Calculated properties

We ran r2SCAN+rVV10 on Na₂MoS₄ (sodium molybdenum sulfide) in P2₁/m and found that its nearest neighbours (Mo–S) is 2.17 Å and its nearest neighbours (Na–S) is 2.87 Å.